Crystal	Space group	Theory	Result
PuAg3Cl6	#148	r²SCAN+rVV10	computed least direct gap 1.04 eV; computed band gap with spin-orbit coupling 0.87 eV
Ca(H2PO4)2·H2O	#2	GW (G0W0@r²SCAN)	computed least direct gap 9.39 eV; quasiparticle weight at valence top 0.82; quasiparticle weight at conduction bottom 0.88